First-principles data

Q: What does HISS give for Sc on Ga's site next to interstitial H in wurtzite GaN (space group P63mc) (net spin 1 μB at charge 0 and 0 μB at charge -1) (remark: one charge is never the lowest (negative U); the pair isn't bound at some charges; such values missed their lab check)?
A: The full width at half maximum of the emission band at 0 K for electron capture at charge 0 is 0.61 eV and the photoluminescence linewidth at 0 K for recombination of a valence-band hole with the defect in charge state -1 is 0.46 eV.

Task: estimate the HISS result for Cl on C's site in 4H-SiC (space group P63mc) (on the hexagonal site of C, net spin 1 μB at charge 0 and 0 μB at charge -1) (remark: such values missed their lab check).
Answer: photoluminescence linewidth at 0 K for recombination of a valence-band hole with the defect in charge state -1 0.53 eV

Task: estimate the r²SCAN result for a Fe interstitial in beta-silicon nitride (space group #176) (net spin 3 μB at charge -1 and 2 μB at charge -2, in a metastable form at charge -2) (remark: such values missed their lab check).
Answer: photoluminescence linewidth at 0 K for recombination of a valence-band hole with the defect in charge state -2 0.49 eV

Task: estimate the DD-r²SCAN result for substitutional Ta on the Hf site in ferroelectric orthorhombic hafnia (net spin 1 μB at charge 0 and 2 μB at charge -1) (remark: such values missed their lab check).
Answer: photoluminescence linewidth at 0 K for recombination of a valence-band hole with the defect in charge state -1 0.56 eV

Q: What does r²SCAN give for substitutional Br on the O site in alpha-aluminum oxide (net spin 1 μB at charge +2 and 0 μB at charge +1, in a metastable form at charge +1) (remark: one charge is never the lowest (negative U); such values missed their lab check)?
A: The full width at half maximum of the emission band at 0 K for electron capture at charge +2 is 0.66 eV.

Q: What does HSE06 give for a Cd interstitial in c-silicon (net spin 0 μB at charge +2 and 1 μB at charge +1) (remark: one charge is never the lowest (negative U); such values missed their lab check)?
A: The full width at half maximum of the emission band at 0 K for electron capture at charge +2 is 0.04 eV and the photoluminescence linewidth at 0 K for recombination of a valence-band hole with the defect in charge state +1 is 0.04 eV.

Task: estimate the HSE06 result for substitutional Pt on the Hf site in HZO (HfZrO$_4$) (space group #7) (net spin 0 μB at charge 0 and 1 μB at charge -1) (remark: such values missed their lab check).
Answer: full width at half maximum of the emission band at 0 K for electron capture at charge 0 0.59 eV

Task: estimate the HISS result for substitutional Mn on the Ga site in IGZO (InGaZnO$_4$) (space group #10) (with its cations ordered, net spin 4 μB at charge 0 and 5 μB at charge -1) (remark: such values missed their lab check).
Answer: photoluminescence linewidth at 0 K for recombination of a valence-band hole with the defect in charge state -1 0.59 eV

Task: estimate the DD-r²SCAN result for substitutional Mn on the Ga site in monoclinic gallium(III) oxide (on the Ga site with 6 O neighbours at a mean 2.00 Å, net spin 4 μB at charge 0 and 5 μB at charge -1) (remark: the host also self-traps holes; such values missed their lab check).
Answer: photoluminescence linewidth at 0 K for recombination of a valence-band hole with the defect in charge state -1 0.61 eV

Q: What does HISS give for a Zn interstitial in zinc-blende GeSi (an ordered alloy, net spin 1 μB at charge +1 and 0 μB at charge 0) (remark: such values missed their lab check)?
A: The full width at half maximum of the emission band at 0 K for electron capture at charge +1 is 0.05 eV and the photoluminescence linewidth at 0 K for recombination of a valence-band hole with the defect in charge state 0 is 0.05 eV.

Q: What does HISS give for substitutional Au on the Si site in alpha-quartz silicon dioxide (space group #154) (net spin 1 μB at charge 0 and 0 μB at charge -1) (remark: such values missed their lab check)?
A: The full width at half maximum of the emission band at 0 K for electron capture at charge 0 is 0.57 eV and the photoluminescence linewidth at 0 K for recombination of a valence-band hole with the defect in charge state -1 is 0.56 eV.